Computed values

AlMg8O (space group #164) by r²SCAN → volume 19.1 Å^3/atom
Al4Ir3Os (space group #166), (01-18) facet by r²SCAN → surface energy per unit area 2.52 J/m2
FeAl3N4 (space group P-43m) by r²SCAN → magnetization M 0.00 μB per atom
FeLaSi3 (space group #107) by r²SCAN → clean-limit λL (r2SCAN, SOC-corrected where applicable) 66 nm, r2SCAN superconducting coherence length in the clean limit, including any spin-orbit correction 3887 nm, product λ⟨ω²⟩ of EPC constant and mean square phonon frequency in r2SCAN, with any SOC correction 258 meV², logarithmic average phonon frequency ω_log in r2SCAN, including any spin-orbit correction 23.5 meV